{"compound": "H in place of one Ti atom 1.0 Å below the Si-terminated C49-TiSi2(021) surface", "system": "axes a < c < b, H sits at the side of the vacancy, whose formation is included", "method": "rev-vdW-DF2", "remark": "this method missed its lab check on pure metals; the real surface would probably be partly covered by its own adatoms; metastable, as the impurity lies lower away from the site", "defect formation energy of substitutional H at Ti site, referenced to gaseous ½ H2 and elemental solid Ti [eV]": 2.94, "segregation energy ΔE_seg referenced to a like site 4.5 Å beneath the surface (negative values favour this site) [eV]": -0.75}